Computed values

- BaMgCoGa2 intermetallic (P4/mmm): r²SCAN enthalpy of formation -0.25 eV per atom
- MgCdHg2Se4 (magnesium cadmium mercury selenide) (Pmm2): vdW-DF-C09 (remark: doubtful: it includes the strain energy of another functional's geometry) enthalpy of formation -0.54 eV per atom
- ZrScCu2Si2 (zirconium scandium copper silicide) (P2_1/m), 1/1 superlattice: vdW-DF-cx (remark: doubtful: it includes the strain energy of another functional's geometry) enthalpy of formation -0.69 eV per atom
- Ga2PSb (C2/m): MACE-MPA-0 (machine-learned potential) enthalpy of formation -0.02 eV per atom
- WFePt2 intermetallic (P4/mmm): GGA-PBEsol enthalpy of formation -0.23 eV per atom
- yttrium nickel borocarbide (I4/mmm): HSE06 enthalpy of formation -0.52 eV per atom
- ZrVTe4 (zirconium vanadium telluride) (P-3m1), 2/2 superlattice: r²SCAN+D3(BJ) enthalpy of formation -0.72 eV per atom
- BrCeCsI5K (Cm), 2/2 superlattice: MACE-MPA-0+D3(BJ) (machine-learned potential) enthalpy of formation -1.71 eV per atom
- K2ZrTiO6 (P2/m), 2 + 2 superlattice: MACE-MPA-0 (machine-learned potential) enthalpy of formation -2.49 eV per atom
- AsIr2LaSi (I4mm): vdW-DF3-opt1 (remark: doubtful: it includes the strain energy of another functional's geometry) enthalpy of formation -0.86 eV per atom
- Mg4Ru2CuAg intermetallic (P4/mmm), 2/2 superlattice: PET-OMAD-S (machine-learned potential) enthalpy of formation 0.00 eV per atom
- CsKTlGaPb2 (Pmm2), 1 + 1 superlattice: GGA-PBEsol enthalpy of formation -0.12 eV per atom
- La2PdPtGe4 (lanthanum palladium platinum germanide) (C2/m), 2/2 superlattice: AM05 (remark: doubtful: it includes the strain energy of another functional's geometry) enthalpy of formation -0.89 eV per atom
- wolframite-type scandium orthoniobate: GGA-PBEsol enthalpy of formation -3.20 eV per atom
- MgRu2CoC (P4/mmm): r²SCAN enthalpy of formation 0.04 eV per atom
- Ag2AlGaS4 (P3m1), 3 + 3 superlattice: HSE06 enthalpy of formation -0.66 eV per atom